At the HSE06 ΔSCF on r2SCAN+rVV10 geometries level, a surface Hf atom (bonded to 6 O, and to Cl of the adsorbate; 3.5 Å below the adsorbate-free surface's top heavy atom) beside reacted Si2Cl6 (split into Cl5FSi2 (with F from the slab, on Hf) and Cl (on Hf)) on F-terminated amorphous HfO2 (6.7 F nm⁻²) (0.84 nm⁻² coverage) (remark: its lab check passed, but had no case like this; one small patch, and a learned potential made the glass; the surface is metastable, as it has a lower form; its calibration, in a metal, may not carry over; other products may be lower; less sure for a transition metal in a compound) shows a core-level Hf 4f7/2 binding energy (from the vacuum level of the adsorbate-free surface, calibrated to one measured line) of 22.24 eV.